Mg17Si12 in I-43m, (211) surface; DFT-r2SCAN; specific surface energy 0.50 J/m^2
RhSn2 in No. 140, (312) surface plane; DFT-r2SCAN; work function 4.37 eV